| compound | space group | case | method | remark | result |
|---|---|---|---|---|---|
| O vacancy in a-InGaZnO4 (quench rate 3 K/ps) | - | EF at CBM, ½O2 as reference state, 168-atom structure no. 1 | HSE06 (relaxed in HSE06) | a learned potential made the glass; not checked against measurements | lowest defect formation energy over all sites, charge state 0 2.67 eV |
| AlCu3 | Pmmn | in the setting with a < b | GGA-PBEsol | not checked against measurements | aa component of the squared intraband plasma frequency, (ħω_p,aa)² 78.8 eV²; (ħω_p,b)² 56.4 eV²; squared Drude plasma frequency (ħω_p)² along c 59.6 eV² |
| Ag5Ba | P6/mmm | - | r2SCAN + Boltzmann transport | this method missed its lab check | phonon-limited electrical resistivity along a at 373 K 45.8 micro-ohm cm; ρph along the c axis at 373 K 15.0 micro-ohm cm; average electrical resistivity over crystal directions at 373 K, phonon scattering only 27.2 micro-ohm cm |
| interstitial H near the interface of Al2O3 on GaN(0001) | - | 0.8 Å into the GaN from interface 2, the N face, (000-1), of GaN against Al2O3, bonded to 1 N at charge +1, bonded to 3 Al at charge -1, Fermi level at the VBM of GaN, against H2 molecules | HISS | one site in one model; not checked against measurements | formation energy for a defect charge of +1 -2.55 eV |
| aqueous-phase Al–F scission of AlF2(H2O)3-F by HF | - | extra explicit waters: 3, etchant: 1 M, path: new group binds to the metal first | ωB97M-V/SMD//B3LYP-D4 | this method missed its lab check; ωB97M-V's barriers on metals are below measured ones | contribution of the gas-phase electronic energy to Δ‡G at T = 25 °C 31.2 kJ/mol; implicit-solvent correction to the activation free energy at 25 °C 4.7 kJ/mol; ΔZPVE term in ΔG‡ (25 °C) -6.7 kJ/mol; ΔH_therm contribution to ΔG‡(25 °C) 0.3 kJ/mol; −TΔS contribution to ΔG‡ at 25 °C -0.8 kJ/mol |
| HfO2(-111) (monoclinic, hydroxylated, 2.3 terminal OH nm⁻² + 2.3 bridging OH nm⁻²) | - | surface Hf atom (bonded to 6 O, and to I of the adsorbate; 1.6 Å below the adsorbate-free surface's top heavy atom; one of 3 alike) beside intact adsorbed HfI4, θ = 0.76 nm⁻² | PBEsol ΔSCF on r2SCAN+rVV10 geometries | its lab check passed, but had no case like this; its calibration, in a metal, may not carry over; at best metastable, as a reacted form is lower; a bond of the surface opens; less sure for a transition metal in a compound | hafnium 4f7/2 ionisation energy referred to the adsorbate-free surface's vacuum level after calibration against a single measured line 21.12 eV |
| Ru on Zr's site in amorphous Zr41Si11N48 | - | mean over sites | PBEsol on r2SCAN geometries | not checked against measurements; a learned potential made the glass; some hops don't start from their lowest state; some hops differ from the host atom's; sites were chosen for an easy hop of the host's atom | solute–vacancy binding energy for an adjacent Zr vacancy (positive = attraction) -0.46 eV |
| amorphous SiO2 | - | reaction Si-O + H2 → Si-H + H-O of one molecule with one Si-O bond, at one 1.62 Å bond picked as typical, with the attacked Si bonded to 4 O, and the leaving O to 2 Si at an angle of 139° to the bond | PBE0-D3(BJ) on r2SCAN+rVV10 geometries | the same calculation in r2SCAN+rVV10 missed its lab check on reaction energies; a learned potential made the glass | net reaction energy E_rxn (reference: molecule in vacuum and empty glass matrix, negative values favorable) 1.40 eV |
| otherwise chlorine-saturated 2×1 silicon (001) surface | - | band of the Si-H stretch of SiH bonded to three Si (one mode per cell) at the reacting site after the step H2Se(g) → SeH* + H* (at the two atoms of one dimer (bare Si and bare Si)), in-plane cell area of 2.4 nm² | rev-vdW-DF2 | the product may have lower forms | wave number (harmonic) 2112 cm^-1 |
| monoclinic arsenic triselenide | P21/c | point defect Mo_As, occupying the 4e lattice site, which has 3 selenium nearest neighbours at 2.43 Å on average, grown to best favour this defect, with molybdenum and arsenic chemical potentials of -1.8 eV and 0 eV measured from their elemental values | r2SCAN+rVV10 with HSE06 band edges | a lower state may be missing; the defect may not keep this charge in a larger cell; not checked against measurements | formation energy E_f of the defect with charge +3 for a Fermi level at the top of the valence band 1.89 eV |
| Ru(0001)-(1×1)-H with H in all fcc hollows | - | surface Ru atom (bonded to 2 H and 9 Ru, and to N of the adsorbate; level with the adsorbate-free surface's top heavy atom; one of 2 alike) beside intact adsorbed NO, θ = 0.99 nm⁻² | PBEsol ΔSCF on r2SCAN+rVV10 geometries | a bond of the surface opens | binding energy of the Ru 3d5/2 photoemission line (zero at the Fermi level, calibrated using one measured line) 279.81 eV; ΔEB(Ru 3d5/2) relative to the substrate line -0.18 eV |
| interstitial oxygen in amorphous indium zinc oxide (In:Zn = 1:1) | - | local structure when q = 0: peroxide unit, one O bound to Zn/In at 2.02/2.24 Å, the other to In/In at 2.19/2.32 Å, EC − EF = 0, energy referred to ½O2 | HISS | a learned potential made the glass; not checked against measurements, and a related check on crystals missed; one site in one model; includes a lasting rearrangement of the glass | energy of formation for charge state 0 0.25 eV; energy of formation for charge state -2 -1.41 eV |
| amorphous HfO2 sandwiched between Ti3AlC(001) electrodes | - | Al atom (bonded to 8 Ti at 2.85 to 3.13 Å and 1 Hf at 3.30 Å; 1.7 Å from the defect's centre; in the electrode's outer plane) at an O vacancy (1.8 Å into the amorphous HfO2 from the electrode's outer plane) in a stack | LAK ΔSCF on r2SCAN geometries | atoms' shifts narrowly missed their lab check; one small model of the interface; the stack's own moments are left out; the frozen core made Al's shifts 12% off in test molecules | Al 2p core-electron binding energy (CEBE) minus its mean inside the electrode without the defect 0.30 eV |
| initially bare Ge(100), with buckled dimers (p(2×2)), after adsorbing 9.4 F per nm² | - | 1.28 nm² cell | r2SCAN+rVV10 | a rebuilt layer, which a real surface needn't reach | broken back-bond count per simulation cell 2 |
| polar orthorhombic (Pca21) Hf0.5Zr0.5O2 with Al on 6.25% of the cation sites and compensating vacancies on 1.56% of the O sites | - | (001) film at -3% biaxial strain, one quasi-random Hf15Zr15Al2O63 cell, single domain, axis 1 the long one and 3 along the polarization as counted from fluorite | LDA | not checked against measurements | effective thin-film piezoelectric coefficient d33,f (substrate-clamped, along the surface normal) -0.57 pm/V |
| a-MoO3 (4.1 OH/nm², model of Mo native oxide) vs. a-SiO2 (4.1 OH/nm²) | - | initial uptake of HfCl4 after the inhibitor trimethoxy(propyl)silane (100 Pa; a full layer wherever it stays), precursor pressure of 10 Pa | transition-state theory on r2SCAN+rVV10 (no better than guessing on published processes) | this method missed its lab check on sticking probabilities; first steps on ideal surfaces, not a film's selectivity; one patch of a glass that a learned potential made; the slab has a lower form; this approach missed its lab check on selectivity; uptake on oxidised Mo is rough | log10(rate on oxidised Mo / rate on SiO2) at 150 °C 0.0; log10(rate on oxidised Mo / rate on SiO2) at 250 °C -0.1; log10(rate on oxidised Mo / rate on SiO2) at 350 °C -0.2 |
| cubic indium oxide | - | point defect Al_In, charge +1, spin 1/2, on the In site with 6 O at a mean 2.19 Å, about C2 symmetry, nucleus: O with 1 Al at 1.93 Å and 2 In at 2.33 to 2.34 Å, with the most spin, mean of 2 alike | HSE | - | isotropic ¹⁷O hyperfine constant A_iso -62.2 MHz; oxygen-17 anisotropic hyperfine constant b, defined by A∥ = a + 2b -74.5 MHz; CQ(¹⁷O) -7.20 MHz; η 0.09; Voronoi spin population of the atom 0.469 electrons; PAW-sphere s spin population of the atom 0.011 electrons |
| surface-fluorinated β-Ga2O3(010), 11.6 F nm⁻² | - | ligand transfer F* + SiCl4 → Cl* + SiFCl3, which hands Cl to a top Ga atom (originally bonded to 3 F and 2 O; already with 2 Cl in place of as many F), surface area of 1.37 nm² per cell | ωB97M-V//r2SCAN+rVV10 | r2SCAN+rVV10 missed its lab check on barriers; the surface is metastable, as it has a lower form | intrinsic barrier from the adsorbed state 2.24 eV; transition-state energy relative to the separated reactants 1.52 eV; overall barrier including desorption (largest rise from any state to a later one) 2.24 eV |
| gaseous Ir(CO)(PH3) | - | name: carbonyl(phosphine)iridium | ωB97M-V//ωB97X-D3(BJ) | not checked against measurements | IE_v 7.65 eV |
| solid Ga(iPr-amd)3 | - | molecular crystal, space group R3, 1 formula unit per primitive cell, hypothetical packing copied from the In analogue, an ordered model of a disordered crystal | rev-vdW-DF2 | - | mean r(Ga–N) 2.102 Å; closest intermolecular C···H contact 2.85 Å; shortest intermolecular C···C distance 3.42 Å; shortest intermolecular H···H distance 2.34 Å |
| β-Si3N4(0001) surface with 6.0 NH2/nm² and 6.0 NH/nm² | - | reaction N-H* + SiH3(NiPr2) → N-SiH2(NiPr2)* + H2 (first ligand exchange), in-plane supercell area of 1.50 nm² | HSE06-D3(BJ)//r2SCAN+rVV10 | - | slab LUMO energy relative to vacuum after the reaction step (any gaseous product removed) -0.77 eV |
| LuAl3 | Pm-3m | randomly distributed Lu_Al substitutional defects, 5.8 defects per 100 lattice sites, i.e. 8% of the Al sublattice | r2SCAN on PBEsol geometries | - | Fermi-level DOS per atom 0.40 states/(eV atom) |
| bare copper(111) | - | reaction Hf(NEtMe)4 → C12H31HfN4* + H* (by C-H scission; Hf(NEtMe)4 = tetrakis(ethylmethylamido)hafnium) at a full inhibitor layer of acetylacetone (enol) (bound by Hacac → C5H7O2* + ½ H2; 2.7 per nm²), less one molecule per cell,, A = 1.48 nm² per cell | r2SCAN+rVV10 | not checked against measurements; a product has no bond to the surface, and might desorb; the inhibitors move aside, over an unknown barrier | reaction energy from the separated reactants to the adsorbed products -0.18 eV |
| Ga atom occupying an Ta site in amorphous Ta4N5 | - | mean across local environments, one per site | RPBE on r2SCAN geometries | not checked against measurements; a learned potential made the glass; only 2 sites gave a value; sites were chosen for an easy hop of the host's atom | solute–vacancy binding energy for an adjacent Ta vacancy (positive = attraction) 0.15 eV; migration energy for exchange with a neighbouring Ta vacancy 0.42 eV |